DFT results

We ran HSE06-D3(BJ)//r²SCAN+rVV10 on the reaction O-H* + Si2Cl6 + H2O → O-Si(SiCl3)Cl2* + HCl + H2O (first ligand exchange; SiCl3 = trichlorosilyl) on α-cristobalite SiO2(101) with 4.9 single silanols per nm² (1.63 nm² cell) (remark: r2SCAN+rVV10 missed its lab check on barriers) and found that its transition-state energy above the adsorbed reactants is 0.57 eV, its E(TS) − E(separated reactants) is -0.89 eV, its back-reaction barrier from the surface-bound products is 0.72 eV and its overall E_a (max. rise from any state to a later state, incl. desorption) is 0.95 eV.